First-principles data

compound	space group	functional	energy of mixing from CdZnSn2O6 and CdZnGe2O6 in the R3 structure [meV/atom]
ordered Cd0.5Zn0.5Sn0.5Ge0.5O3	R3, #146	PBEsol	14.81